Simulation summary

According to transition-state theory on HSE06-D3(BJ)//r2SCAN+rVV10, the etch step (*N)2(*NH)Si(NH2) + HF(g) + HF(g) → (*N)(*NH)SiF(NH2) + *NH + HF(g) (HF breaking the Si-N back bond (to *N), with a second HF as the proton's relay) on amorphous Si3N4 with 4.3 NH2 and 4.3 NH per nm² (at the Si that starts bonded to N at 1.71, N at 1.71, N at 1.81 and N at 1.85 Å, whose 1.81 Å bond breaks, 1.16 nm² cell) (remark: r2SCAN+rVV10 missed its lab check on barriers; a higher saddle may lie on the way; a proton is already shared or passed in the adsorbed state; its edge-sharing tetrahedra may be unusually reactive; one patch of a glass that a learned potential made; one site of one small amorphous model; the surface is metastable, as it has a lower form) has a log10 of the rate constant of crossing the barrier in s⁻¹ (from the adsorbed state, 25 °C) of -16.4, a log10 of the rate constant of crossing the barrier in s⁻¹ (from the adsorbed state, 250 °C) of -4.0 and a log10 of the rate constant of crossing the barrier in s⁻¹ (from the adsorbed state, 600 °C) of 2.6.

According to transition-state theory on HSE06-D3(BJ)//r2SCAN+rVV10, the reaction Ga-O-H* + Sn(NMe2)4 → Ga-O-Sn(NMe2)3* + HNMe2 (next cycle's ligand exchange; following O-H* + GaMe3 → O-GaMe2* + CH4 and then O-GaMe2* + H2O → O-GaMe(OH)* + CH4 and then O-GaMe(OH)* + H2O → O-Ga(OH)2* + CH4; the grafted Ga is bonded to one O and one OH of the surface) on α-cristobalite SiO2(101) with a single-silanol surface concentration of 4.9 × 10¹⁴ cm⁻² (1.63 nm² cell) (remark: r2SCAN+rVV10 missed its lab check on barriers; a barrierless path may exist; a lower path may exist; the products lie above the transition state; the starting surface has a lower form) has a log10 of the rate constant of crossing the barrier in s⁻¹ (from the adsorbed state, 100 °C) of 8.8, a log10 of the rate constant of crossing the barrier in s⁻¹ (from the adsorbed state, 200 °C) of 9.7, a log10 of the rate constant of crossing the barrier in s⁻¹ (from the adsorbed state, 300 °C) of 10.3 and a log10 of the rate constant of crossing the barrier in s⁻¹ (from the adsorbed state, 400 °C) of 10.7.

According to transition-state theory on r2SCAN+rVV10, the etch step (*Ge)2(*GeCl)GeCl + H2O(g) → (*Ge)2GeCl(OH) + *GeHCl (H2O breaking the Ge-Ge dimer bond) on Cl-terminated Ge(100)-(2×1) (one Cl per dimer atom) (1.28 nm² cell) (remark: this method missed its lab check on barriers) has a log10 of the rate constant of crossing the barrier in s⁻¹ (from the adsorbed state, 25 °C) of -10.2, a log10 of the rate constant of crossing the barrier in s⁻¹ (from the adsorbed state, 250 °C) of -0.7 and a log10 of the rate constant of crossing the barrier in s⁻¹ (from the adsorbed state, 600 °C) of 4.3.

At the transition-state theory on HSE06-D3(BJ)//r2SCAN+rVV10 level, the reaction SiH2CH3* → SiH2* + CH3* (decomposition of an adsorbed fragment; the group's CH3 moves to a surface Si atom that is two bonds from its site, and its Si atom bonds to a surface Ge atom that is two bonds from its site) at the two atoms of one dimer (Si-SiH2CH3 and Si-H) on otherwise clean Si0.5Ge0.5(001)-2×1, strained to the lattice of Si (−2.0%) (2.36 nm² cell) (remark: r2SCAN+rVV10 missed its lab check on barriers; a lower path may exist; a state with two lone dangling bonds may have a lower, spin-polarized form; may be too high, as neighbouring dimers tilt alike at a saddle; one random arrangement of the alloy; the reference surface relaxed to a lower form) shows a log10 of the rate constant of crossing the barrier in s⁻¹ (400 °C) of 2.5, a log10 of the rate constant of crossing the barrier in s⁻¹ (600 °C) of 4.7, a log10 of the rate constant of crossing the barrier in s⁻¹ (800 °C) of 6.1 and a log10 of the rate constant of crossing the barrier in s⁻¹ (1000 °C) of 7.0.